When Al₆GaP₄As₃ [R3m] ((0001) plane strained biaxially by +0.8%) is calculated with PBEsol, the calculated band gap is 1.03 eV.

We ran PBEsol on VFeIrNi [Pmmm] ((001) plane strained biaxially by -1%) (remark: doubtful) and found that its calculated band gap is 0.00 eV.

When LaAu4Cd3 [P4/mmm] (on the lattice of LaAu4Al3) is calculated with HSE06, the calculated band gap is 0.00 eV.

When CrPd₅Cu₂ [I4/mmm] is calculated with PBEsol (remark: not the ground state), the calculated band gap is 0.00 eV.

When CaS₂C₂O₆F₆ [R3̄] ((0001) plane strained biaxially by -1.2%) is calculated with GW (G₀W₀@HSE06), the calculated band gap is 10.69 eV.

When AgHg₂ScSe₂S₂ [P1] is calculated with B1WC, the calculated band gap is 1.70 eV.

We ran B3PW91 on Pt₄AsN₇ [R3] and found that its calculated band gap is 1.21 eV.

We ran LDA on VSe [P63/mmc] (+2% biaxial strain in the (0001) plane) (remark: not the ground state) and found that its calculated band gap is 0.00 eV.